First-principles data

crystal; symmetry; case; functional; remark; result; lab value
copper(I) gallium oxide; No. 156; -; r2SCAN+D3(BJ)-ATM; -; "N(E) within ~0.2 eV of E_F 0.336 states/eV per atom; average Fermi velocity 1.394 10⁵ m/s; spin polarization P close to the Fermi level -53.00 %; maximum site-projected spin moment 0.131 Bohr magnetons"; -
Hf3CN2; No. 164; +2% [0001] uniaxial strain, lateral dimensions fixed; LDA; -; "N(E) within ~0.2 eV of E_F 0.269 states/eV per atom; ΔE vs. the undeformed cell 6.634 meV atom⁻¹; applied uniaxial stress (σ > 0 for tension) 9.485 GPa"; -
CuZn4; No. 12; +2% uniaxial strain parallel to [100]; PBE; -; "N(E) within ~0.2 eV of E_F 0.185 states/eV per atom; applied uniaxial stress (σ > 0 for tension) 2.606 GPa"; -
CrZrHfN3; No. 107; lattice parameters set to CrTiHfN3 values; SCAN; -; "N(E) within ~0.2 eV of E_F 0.282 states/eV per atom; spin polarization P close to the Fermi level -16.70 %; maximum site-projected spin moment 2.232 Bohr magnetons"; -
Ga2AsBi; No. 115; lattice parameters set to In2AsBi values; PBEsol+D3(BJ); -; "N(E) within ~0.2 eV of E_F 0.494 states/eV per atom; average Fermi velocity 8.074 10⁵ m/s"; -
CuCdGaO3; No. 156; under 12 GPa pressure; AM05+U; -; N(E) within ~0.2 eV of E_F 0.314 states/eV per atom; -
Mo2Co2Ni; No. 139; biaxial ε_∥ = +1.5%, (110) plane; PBEsol; -; "N(E) within ~0.2 eV of E_F 1.133 states/eV per atom; spin polarization P close to the Fermi level -54.28 %; maximum site-projected spin moment 1.119 Bohr magnetons; ΔE vs. the undeformed cell 2.768 meV atom⁻¹; average of the two in-plane principal stresses (tension taken as positive) 2.274 GPa"; -
FePtPdNi; No. 47; (010) plane strained biaxially by -4.5%, remaining dimensions unchanged; PBEsol; -; "N(E) within ~0.2 eV of E_F 0.934 states/eV per atom; average Fermi velocity 3.178 10⁵ m/s; spin polarization P close to the Fermi level -49.95 %; maximum site-projected spin moment 2.993 Bohr magnetons; ΔE vs. the undeformed cell 94.59 meV atom⁻¹; average of the two in-plane principal stresses (tension taken as positive) -28.73 GPa"; -
BaCaIrO4; I4mm; on the lattice of BaSrIrO4; PBE; -; "N(E) within ~0.2 eV of E_F 0.495 states/eV per atom; spin polarization P close to the Fermi level -21.17 %; maximum site-projected spin moment 0.353 Bohr magnetons"; -
Ti2PtPdSi4; No. 6; biaxial ε_∥ = -2.4%, (100) plane; PBE; -; "N(E) within ~0.2 eV of E_F 0.466 states/eV per atom; ΔE vs. the undeformed cell 8.692 meV atom⁻¹; average of the two in-plane principal stresses (tension taken as positive) -3.007 GPa"; -
PbSi3C2Ge2; No. 156; lattice parameters set to SnSi3C2Ge2 values; LDA; -; N(E) within ~0.2 eV of E_F 0.220 states/eV per atom; -
Fe2Pt2Ni; No. 107; lattice parameters set to Fe2Co2Ni values; vdW-DF-cx; -; "N(E) within ~0.2 eV of E_F 1.052 states/eV per atom; spin polarization P close to the Fermi level 2.98 %; maximum site-projected spin moment 2.009 Bohr magnetons"; -
Ni2In-type Cu2In; -; -; rev-vdW-DF2; -; N(E) within ~0.2 eV of E_F 0.193 states/eV per atom; -
Nb2CN; No. 123; under +0.75% shear between [110] and [001]; PBE; doubtful: the differences between the cells may be largely numerical noise or rounding; N(E) within ~0.2 eV of E_F 0.447 states/eV per atom; -
WVO4; Cmmm; -; PBEsol; -; N(E) within ~0.2 eV of E_F 0.549 states/eV per atom; -
L12 Pd3Fe; No. 221; -; r²SCAN; -; "N(E) within ~0.2 eV of E_F 0.606 states/eV per atom; average Fermi velocity 3.643 10⁵ m/s; spin polarization P close to the Fermi level -51.09 %; maximum site-projected spin moment 3.515 Bohr magnetons"; ordered moment = 2.73 μB (AuCu3 type, for Fe, literature value, atomic order possibly incomplete)
AuIn2Sn2Sb; R3m; +1.2% biaxial strain in the (0001) plane; rev-vdW-DF2; -; "N(E) within ~0.2 eV of E_F 0.470 states/eV per atom; average of the two in-plane principal stresses (tension taken as positive) 0.390 GPa"; -
Zr5CN4; No. 166; under 2 GPa pressure; PBEsol; -; N(E) within ~0.2 eV of E_F 0.324 states/eV per atom; -
FeCo2Pt; No. 25; +0.8% uniaxial strain parallel to [010]; PBEsol; -; "N(E) within ~0.2 eV of E_F 0.921 states/eV per atom; spin polarization P close to the Fermi level -57.53 %; maximum site-projected spin moment 2.706 Bohr magnetons; ΔE vs. the undeformed cell 0.785 meV atom⁻¹; applied uniaxial stress (σ > 0 for tension) 2.684 GPa"; -
Ta2W2CN3; P3m1; -; PW91; -; N(E) within ~0.2 eV of E_F 0.248 states/eV per atom; -
CoMnCSe; Pmn21; -; PBEsol; -; "N(E) within ~0.2 eV of E_F 0.469 states/eV per atom; spin polarization P close to the Fermi level 26.54 %; maximum site-projected spin moment 1.749 Bohr magnetons"; -
Hf2SSe2Te; P3m1; +2.4% biaxial strain in the (0001) plane, other dimensions held; PBEsol; -; N(E) within ~0.2 eV of E_F 0.162 states/eV per atom; -
TiCoGe; No. 189; biaxial ε_∥ = -1.5%, (0001) plane; PBEsol; -; "N(E) within ~0.2 eV of E_F 0.775 states/eV per atom; maximum site-projected spin moment 0.001 Bohr magnetons"; -
iron monosulfide; No. 194; -; rev-vdW-DF2; -; "N(E) within ~0.2 eV of E_F 1.008 states/eV per atom; average Fermi velocity 2.657 10⁵ m/s"; -
VGeSi; No. 43; +1.5% [100] uniaxial strain, lateral dimensions fixed; SCAN; -; N(E) within ~0.2 eV of E_F 0.579 states/eV per atom; -
3C-metallic silver; -; -; PBE; -; "N(E) within ~0.2 eV of E_F 0.275 states/eV per atom; average Fermi velocity 13.94 10⁵ m/s; isotropic shear modulus μ (Hill approximation) 25.92 GPa; modulus of elasticity (Hill average) 70.74 GPa; stiffness matrix element C11 101.4 GPa; stiffness matrix element C12 80.04 GPa"; shear modulus = 29 GPa (polycrystal, cast block, average over directions, torsion), Young's modulus = 82.7 GPa (isotropic), C11 = 120 GPa (fcc, single crystal, 298 K), C12 = 92 GPa (fcc)
PdAu; R-3m; -0.5% biaxial strain in the (0001) plane; PBE; -; "N(E) within ~0.2 eV of E_F 0.623 states/eV per atom; average Fermi velocity 5.345 10⁵ m/s"; -
Ru3PtPdNi; No. 25; (001) plane strained biaxially by +2%, remaining dimensions unchanged; LDA; -; N(E) within ~0.2 eV of E_F 1.588 states/eV per atom; -
BiTiO3; No. 160; lattice parameters set to BiAlO3 values; PBE; -; N(E) within ~0.2 eV of E_F 0.459 states/eV per atom; -
BaTiO2Te; No. 107; -; r²SCAN; -; N(E) within ~0.2 eV of E_F 0.278 states/eV per atom; -
CoPd; No. 221; -; SCAN; -; "N(E) within ~0.2 eV of E_F 0.727 states/eV per atom; average Fermi velocity 4.304 10⁵ m/s; spin polarization P close to the Fermi level -77.84 %; maximum site-projected spin moment 2.119 Bohr magnetons"; CoPd (phase not stated): ordered moment = 1.97 μB (for Co, neutron diffraction)
dihafnium nitride; No. 136; -; PBEsol; -; N(E) within ~0.2 eV of E_F 0.414 states/eV per atom; -